Calculated properties

tetragonal Fe2Tl7O2Cl8 (space group #139) was studied in r2SCAN, where its net magnetic moment μ equals 0.00 Bohr magnetons per atom.

trigonal TaIrBa2Se6 (space group #164) was studied in HSE06, where its calculated band gap E_g equals 1.11 eV.

triclinic Ni(UO2)2(PO4)2·12H2O (space group #2) was studied in r²SCAN+rVV10, where its formation energy per atom equals -1.61 eV atom⁻¹.

tetragonal Be4NaAs3 (space group #123) was studied in PBE, where its formation energy per atom equals -0.20 eV atom⁻¹.

Fe2CrO6 (space group I212121) was studied in PBE, where its net magnetic moment μ equals 0.00 Bohr magnetons per atom.

monoclinic dirubidium tungstate (Rb2WO4) (space group #12) was studied in HSEsol, where its formation energy per atom equals -2.21 eV atom⁻¹.

Within PBE+D3, orthorhombic PBrCl2 (space group #62) is found to have a net magnetic moment μ of 0.00 Bohr magnetons per atom.

Within r²SCAN+U, ilmenite-type ZnTiO3 (space group R-3) (species: Si, start: crystal) is found to have a first-step mass gain due to Si uptake of 4.4 %.